First-principles data

trigonal LiYTe$_{2}$(10$\bar{1}$2) surface (P$\bar{3}$m1, No. 164)
functional: r2SCAN+rVV10
surface energy σ: 0.50 J/m^2

YAlF6 (R-3), (10-14) surface
functional: r2SCAN+rVV10
surface energy σ: 1.11 J/m^2

orthorhombic Pt$_{3}$P$_{2}$(130) surface (Pccn, No. 56)
functional: DFT (r2SCAN)
surface energy σ: 1.11 J/m^2

half-Heusler MgCuSb(110) surface
functional: DFT (r2SCAN)
surface energy σ: 0.83 J/m^2

tetragonal MgAuSb(100) surface (P4/nmm, No. 129)
functional: r2SCAN+rVV10
surface energy σ: 0.64 J/m^2

trigonal BaInGeH(01$\bar{1}$2) surface (P$\bar{3}$m1, No. 164)
functional: r2SCAN+rVV10
remark: may be polar
surface energy σ: 0.81 J/m^2

tetragonal LaY(001) surface (P4/nmm, No. 129)
functional: DFT-PBE
surface energy σ: 0.75 J/m^2

orthorhombic IrPtSi(001) surface (Pnma, No. 62)
functional: DFT (r2SCAN)
surface energy σ: 2.25 J/m^2

cubic antiperovskite Ba$_{3}$SbN(211) surface
functional: DFT-PBE
surface energy σ: 0.41 J/m^2

rhombohedral CsTi$_{2}$Se$_{4}$(0001) surface (R$\bar{3}$m, No. 166)
functional: DFT-PBE
surface energy σ: 0.18 J/m^2

hexagonal YF$_{3}$ (yttrium fluoride) (P6$_{3}$/m, No. 176), (12$\bar{3}$0) surface plane
functional: DFT (r2SCAN)
surface energy σ: 0.57 J/m^2

cubic RaCuSi(110) surface (P2$_{1}$3, No. 198)
functional: DFT (r2SCAN)
surface energy σ: 0.65 J/m^2

cubic LuPtSn(110) surface (F$\bar{4}$3m, No. 216)
functional: r2SCAN+rVV10
surface energy σ: 1.49 J/m^2

cubic CeO (cerium monoxide) (Fm$\bar{3}$m, No. 225), (100) surface plane
functional: DFT-PBE
surface energy σ: 1.05 J/m^2

hexagonal CaAuSb(10$\bar{1}$1) surface (P6$_{3}$/mmc, No. 194)
functional: DFT-PBE
surface energy σ: 0.49 J/m^2

PbTaS2 (P63/mmc), (0001) surface
functional: DFT (r2SCAN)
surface energy σ: 0.41 J/m^2

rhombohedral Ba$_{2}$Rh$_{3}$Pt(10$\bar{1}$1) surface (R$\bar{3}$m, No. 166), a different cut
functional: DFT (r2SCAN)
surface energy σ: 0.95 J/m^2

B2 ZrPd (Pm-3m), (111) surface
functional: r2SCAN+rVV10
surface energy σ: 1.87 J/m^2

tetragonal Cs$_{3}$CaSnCl$_{7}$(001) surface (I4mm, No. 107), a different cut
functional: r2SCAN+rVV10
surface energy σ: 0.16 J/m^2

orthorhombic Nd$_{4}$O$_{4}$Se$_{3}$(101) surface (Amm2, No. 38), a different cut
functional: DFT (r2SCAN)
remark: may be polar
surface energy σ: 0.82 J/m^2

orthorhombic Ba$_{2}$AgAu(001) surface (Amm2, No. 38)
functional: DFT (r2SCAN)
surface energy σ: 0.34 J/m^2

Li4Ba3As4 (Immm), (001) surface
functional: r2SCAN+rVV10
surface energy σ: 0.75 J/m^2

cubic Ba$_{2}$PdBi(210) surface (Fm$\bar{3}$m, No. 225)
functional: r2SCAN+rVV10
surface energy σ: 0.52 J/m^2

orthorhombic RaSrNi$_{2}$Si$_{2}$(010) surface (Pmc2$_{1}$, No. 26), ISPIN = 1
functional: DFT (r2SCAN)
surface energy σ: 0.52 J/m^2

orthorhombic Be(OH)$_{2}$ (beryllium hydroxide) (Cmc2$_{1}$, No. 36), (110) surface plane
functional: r2SCAN+rVV10
surface energy σ: 0.27 J/m^2

tetragonal AcIr$_{2}$B$_{2}$(001) surface (I4/mmm, No. 139)
functional: DFT-PBE
surface energy σ: 1.29 J/m^2

K2Pd6Sb (C2/m), (100) surface
functional: DFT (r2SCAN)
surface energy σ: 0.73 J/m^2

cubic MgNb$_{3}$O$_{3}$(100) surface (Pm$\bar{3}$m, No. 221)
functional: DFT (r2SCAN)
surface energy σ: 1.28 J/m^2

orthorhombic Cu$_{3}$TaTe$_{2}$Se$_{2}$(110) surface (Cmm2, No. 35)
functional: r2SCAN+D4
surface energy σ: 0.53 J/m^2

hexagonal Na$_{2}$Ce$_{2}$RhAs$_{3}$(0001) surface (P6$_{3}$/mmc, No. 194)
functional: r2SCAN+rVV10
surface energy σ: 0.30 J/m^2

Y2Hf5Be12 (R-3m), (0001) surface
functional: DFT (r2SCAN)
surface energy σ: 0.76 J/m^2

trigonal LaAl$_{2}$Si$_{2}$(01$\bar{1}$2) surface (P$\bar{3}$m1, No. 164)
functional: DFT (r2SCAN)
surface energy σ: 0.89 J/m^2